beta-Ga2O3, C-Hf pair (C_O–Hf_Ga), charge-state-specific ground-state geometry by r2SCAN (remark: not checked against measurements) -> lowest principal value of the elastic dipole tensor for q = -1, E_F = E_VBM (positive = expansive) 17.0 eV, middle principal elastic dipole moment at charge -1, Fermi level at VBM (sign convention: positive expands the crystal) 19.6 eV, largest elastic dipole eigenvalue at charge -1, Fermi energy at the valence-band maximum (positive if the lattice expands) 22.0 eV
monoclinic HfO2, Ca-N pair (Ca_Hf–N_O), charge-state-specific ground-state geometry by HSE06 (remark: the supercell may bias an open shell's anisotropy; not checked against measurements) -> algebraically smallest eigenvalue of P_ij, the elastic dipole tensor, in the 0 charge state (positive if the crystal expands) 0.2 eV, median of the three elastic dipole tensor eigenvalues for the defect with charge 0 (positive when the crystal tends to expand) 11.3 eV, largest principal value of the elastic dipole tensor in charge state 0 (positive for lattice expansion) 19.1 eV
cubic diamond (C), substitutional Zr (Zr_C), charge-state-specific ground-state geometry by DD-r²SCAN -> algebraically smallest eigenvalue of P_ij, the elastic dipole tensor, in the 0 charge state (positive if the crystal expands) 23.3 eV, median of the three elastic dipole tensor eigenvalues for the defect with charge 0 (positive when the crystal tends to expand) 59.0 eV, largest principal value of the elastic dipole tensor in charge state 0 (positive for lattice expansion) 59.0 eV
cubic BAs in F-43m, Ti substituting for B (Ti_B), charge-state-specific ground-state geometry by r2SCAN (remark: not checked against measurements) -> lowest principal value of the elastic dipole tensor for q = +1, E_F = E_VBM (positive = expansive) -1.2 eV, middle principal elastic dipole moment at charge +1, Fermi level at VBM (sign convention: positive expands the crystal) 20.1 eV, largest elastic dipole eigenvalue at charge +1, Fermi energy at the valence-band maximum (positive if the lattice expands) 20.1 eV
zinc-blende GaP in F-43m, Te on P's site next to a vacancy of P, in its lowest form at each charge by HSE06 (remark: not checked against measurements) -> algebraically smallest eigenvalue of P_ij, the elastic dipole tensor, in the 0 charge state (positive if the crystal expands) -8.9 eV, median of the three elastic dipole tensor eigenvalues for the defect with charge 0 (positive when the crystal tends to expand) -6.6 eV, largest principal value of the elastic dipole tensor in charge state 0 (positive for lattice expansion) 7.5 eV
beta-SiC, vacancy-H pair (V_Si–H_i), charge-state-specific ground-state geometry by DD-r²SCAN (remark: the spin is unsure; not checked against measurements) -> algebraically smallest eigenvalue of P_ij, the elastic dipole tensor, in the 0 charge state (positive if the crystal expands) 4.4 eV, median of the three elastic dipole tensor eigenvalues for the defect with charge 0 (positive when the crystal tends to expand) 6.1 eV, largest principal value of the elastic dipole tensor in charge state 0 (positive for lattice expansion) 7.0 eV
bixbyite In2O3 in Ia-3, N on O's site next to Zr on In's site, in its lowest form at each charge by HSE06 (remark: the pair may not be bound; not checked against measurements) -> lowest principal value of the elastic dipole tensor for q = +2, E_F = E_VBM (positive = expansive) 0.2 eV, middle principal elastic dipole moment at charge +2, Fermi level at VBM (sign convention: positive expands the crystal) 4.6 eV, largest elastic dipole eigenvalue at charge +2, Fermi energy at the valence-band maximum (positive if the lattice expands) 8.8 eV
GaN, Mn-vacancy pair (Mn_Ga–V_N), charge-state-specific ground-state geometry by r2SCAN (remark: not checked against measurements) -> lowest principal value of the elastic dipole tensor for q = +1, E_F = E_VBM (positive = expansive) -8.6 eV, middle principal elastic dipole moment at charge +1, Fermi level at VBM (sign convention: positive expands the crystal) 2.1 eV, largest elastic dipole eigenvalue at charge +1, Fermi energy at the valence-band maximum (positive if the lattice expands) 2.7 eV
zircon-type HfSiO4, Fe substituting for Hf (Fe_Hf), charge-state-specific ground-state geometry by r2SCAN (remark: the supercell may bias an open shell's anisotropy; not checked against measurements) -> lowest principal value of the elastic dipole tensor for q = -1, E_F = E_VBM (positive = expansive) -4.5 eV, middle principal elastic dipole moment at charge -1, Fermi level at VBM (sign convention: positive expands the crystal) -4.5 eV, largest elastic dipole eigenvalue at charge -1, Fermi energy at the valence-band maximum (positive if the lattice expands) -0.1 eV
alpha-quartz SiO2 in P3221, C-Sn pair (C_O–Sn_Si), charge-state-specific ground-state geometry by HSE06 (remark: the supercell may bias an open shell's anisotropy; not checked against measurements) -> lowest principal value of the elastic dipole tensor for q = -1, E_F = E_VBM (positive = expansive) 1.0 eV, middle principal elastic dipole moment at charge -1, Fermi level at VBM (sign convention: positive expands the crystal) 3.9 eV, largest elastic dipole eigenvalue at charge -1, Fermi energy at the valence-band maximum (positive if the lattice expands) 9.9 eV
CaF2 in Fm-3m, La on Ca's site next to Na on Ca's site, in its lowest form at each charge by r2SCAN (remark: the supercell may bias an open shell's anisotropy; not checked against measurements) -> lowest principal value of the elastic dipole tensor for q = -1, E_F = E_VBM (positive = expansive) 7.4 eV, middle principal elastic dipole moment at charge -1, Fermi level at VBM (sign convention: positive expands the crystal) 9.0 eV, largest elastic dipole eigenvalue at charge -1, Fermi energy at the valence-band maximum (positive if the lattice expands) 9.9 eV
zinc-blende BN, C-Mg pair (C_B–Mg_B), charge-state-specific ground-state geometry by r2SCAN (remark: not checked against measurements) -> lowest principal value of the elastic dipole tensor for q = -2, E_F = E_VBM (positive = expansive) 23.0 eV, middle principal elastic dipole moment at charge -2, Fermi level at VBM (sign convention: positive expands the crystal) 31.5 eV, largest elastic dipole eigenvalue at charge -2, Fermi energy at the valence-band maximum (positive if the lattice expands) 49.2 eV
cubic Y2O3, Si-O pair (Si_Y–O_i), charge-state-specific ground-state geometry by r2SCAN (remark: not checked against measurements) -> lowest principal value of the elastic dipole tensor for q = -1, E_F = E_VBM (positive = expansive) -4.1 eV, middle principal elastic dipole moment at charge -1, Fermi level at VBM (sign convention: positive expands the crystal) -1.2 eV, largest elastic dipole eigenvalue at charge -1, Fermi energy at the valence-band maximum (positive if the lattice expands) 15.4 eV
α-Al2O3 in R-3c, C on Al's site next to Cl on O's site, in its lowest form at each charge by r2SCAN (remark: not checked against measurements) -> algebraically smallest eigenvalue of P_ij, the elastic dipole tensor, in the 0 charge state (positive if the crystal expands) 14.5 eV, median of the three elastic dipole tensor eigenvalues for the defect with charge 0 (positive when the crystal tends to expand) 17.8 eV, largest principal value of the elastic dipole tensor in charge state 0 (positive for lattice expansion) 25.6 eV
InP, Se-vacancy pair (Se_P–V_In), charge-state-specific ground-state geometry by DD-r²SCAN -> lowest principal value of the elastic dipole tensor for q = -1, E_F = E_VBM (positive = expansive) -7.3 eV, middle principal elastic dipole moment at charge -1, Fermi level at VBM (sign convention: positive expands the crystal) -3.4 eV, largest elastic dipole eigenvalue at charge -1, Fermi energy at the valence-band maximum (positive if the lattice expands) -3.3 eV
AlN, C-Hf pair (C_N–Hf_Al), charge-state-specific ground-state geometry by HSE06 (remark: not checked against measurements) -> algebraically smallest eigenvalue of P_ij, the elastic dipole tensor, in the 0 charge state (positive if the crystal expands) 8.8 eV, median of the three elastic dipole tensor eigenvalues for the defect with charge 0 (positive when the crystal tends to expand) 18.2 eV, largest principal value of the elastic dipole tensor in charge state 0 (positive for lattice expansion) 18.2 eV
HfZrO4 in Pc, La-vacancy pair (La_Zr–V_O), ordered alloy, lowest-energy configuration for each charge state by r2SCAN (remark: not checked against measurements) -> lowest principal value of the elastic dipole tensor for q = -1, E_F = E_VBM (positive = expansive) 7.9 eV, middle principal elastic dipole moment at charge -1, Fermi level at VBM (sign convention: positive expands the crystal) 13.9 eV, largest elastic dipole eigenvalue at charge -1, Fermi energy at the valence-band maximum (positive if the lattice expands) 15.6 eV
ZnO, Cd substituting for Zn (Cd_Zn), charge-state-specific ground-state geometry by DD-r²SCAN (remark: not checked against measurements) -> algebraically smallest eigenvalue of P_ij, the elastic dipole tensor, in the 0 charge state (positive if the crystal expands) 6.9 eV, median of the three elastic dipole tensor eigenvalues for the defect with charge 0 (positive when the crystal tends to expand) 7.4 eV, largest principal value of the elastic dipole tensor in charge state 0 (positive for lattice expansion) 7.4 eV
m-ZrO2, Ca-Ta pair (Ca_Zr–Ta_Zr), charge-state-specific ground-state geometry by HSE06 (remark: the supercell may bias an open shell's anisotropy; not checked against measurements) -> lowest principal value of the elastic dipole tensor for q = -2, E_F = E_VBM (positive = expansive) 0.4 eV, middle principal elastic dipole moment at charge -2, Fermi level at VBM (sign convention: positive expands the crystal) 5.6 eV, largest elastic dipole eigenvalue at charge -2, Fermi energy at the valence-band maximum (positive if the lattice expands) 12.7 eV
sinoite (Si2N2O), Al-H pair (Al_Si–H_i), charge-state-specific ground-state geometry by HSEsol (remark: the pair may not be bound; not checked against measurements) -> lowest principal value of the elastic dipole tensor for q = -2, E_F = E_VBM (positive = expansive) 3.2 eV, middle principal elastic dipole moment at charge -2, Fermi level at VBM (sign convention: positive expands the crystal) 14.6 eV, largest elastic dipole eigenvalue at charge -2, Fermi energy at the valence-band maximum (positive if the lattice expands) 16.6 eV
α-quartz GeO2 in P3121, C-vacancy pair (C_O–V_O), lowest-energy structure on the migration pathway by PBEsol (remark: a rival form or path lies close; the supercell may bias an open shell's anisotropy; not checked against measurements) -> algebraically smallest eigenvalue of P_ij, the elastic dipole tensor, in the 0 charge state (positive if the crystal expands) -4.4 eV, median of the three elastic dipole tensor eigenvalues for the defect with charge 0 (positive when the crystal tends to expand) -0.5 eV, largest principal value of the elastic dipole tensor in charge state 0 (positive for lattice expansion) 2.8 eV
beta-Si3N4 in P63/m, P-Ti pair (P_Si–Ti_Si), charge-state-specific ground-state geometry by r2SCAN (remark: not checked against measurements) -> lowest principal value of the elastic dipole tensor for q = +1, E_F = E_VBM (positive = expansive) 2.5 eV, middle principal elastic dipole moment at charge +1, Fermi level at VBM (sign convention: positive expands the crystal) 5.6 eV, largest elastic dipole eigenvalue at charge +1, Fermi energy at the valence-band maximum (positive if the lattice expands) 10.6 eV
ZrSiO4 in I41/amd, Y on Zr's site next to interstitial H, in its lowest form at each charge by HSE06 (remark: not checked against measurements) -> algebraically smallest eigenvalue of P_ij, the elastic dipole tensor, in the 0 charge state (positive if the crystal expands) 10.7 eV, median of the three elastic dipole tensor eigenvalues for the defect with charge 0 (positive when the crystal tends to expand) 12.9 eV, largest principal value of the elastic dipole tensor in charge state 0 (positive for lattice expansion) 17.4 eV
rhombohedral perovskite LaAlO3, Si-vacancy pair (Si_Al–V_La), charge-state-specific ground-state geometry by HSEsol (remark: rough, as the host's stress is far from linear; not checked against measurements) -> lowest principal value of the elastic dipole tensor for q = -2, E_F = E_VBM (positive = expansive) -11.0 eV, middle principal elastic dipole moment at charge -2, Fermi level at VBM (sign convention: positive expands the crystal) -11.0 eV, largest elastic dipole eigenvalue at charge -2, Fermi energy at the valence-band maximum (positive if the lattice expands) -3.1 eV